When Ba₂Sr₃Pd in Immm, No. 71 is calculated with PBEsol, the heat of formation is -0.2 eV/atom.
When ScZrCu4Ga2 in P-6m2 is calculated with PET-MAD-S 1.6 (machine-learned potential), the heat of formation is -0.4 eV/atom.
We ran PET-OMAD-S (machine-learned potential) on Y₆Ag₄AlGa in C2/m, No. 12 and found that its heat of formation is -0.4 eV/atom.
We ran r2SCAN+SOC on Sc₂S₂Te in Immm, No. 71 (remark: doubtful: it includes the strain energy of another functional's geometry) and found that its heat of formation is -2.0 eV/atom.
When ScCuSeS in Cm, No. 8 is calculated with r2SCAN+D3(BJ)-ATM, the heat of formation is -1.4 eV/atom.
We ran r2SCAN+SOC on Y₅RhAu₄ in P4/mmm, No. 123 (remark: doubtful: it includes the strain energy of another functional's geometry) and found that its heat of formation is -0.9 eV/atom.
We ran PBEsol on V₂CuNi₅ in Cmmm, No. 65 (remark: doubtful: it relaxed to a cell whose proportions differ from the given one's by over 8%) and found that its heat of formation is -0.2 eV/atom.
When MgPd4Zn3 in P4/mmm is calculated with mBEEF (remark: doubtful: it includes the strain energy of another functional's geometry), the heat of formation is -0.7 eV/atom.
When Sc₂Pt₅Ge in Pbam, No. 55 is calculated with PET-MAD-S 1.6 (machine-learned potential), the heat of formation is -1.1 eV/atom.
When CdMgHg₂S₃Se in Pm, No. 6 is calculated with r2SCAN, the heat of formation is -0.7 eV/atom.
We ran PBEsol on Ni₂PdAu₃Zn₆ in I4mm, No. 107 and found that its heat of formation is -0.3 eV/atom.
We ran MACE-MPA-0 (machine-learned potential) on Ba3Au4 in Immm and found that its heat of formation is -0.7 eV/atom.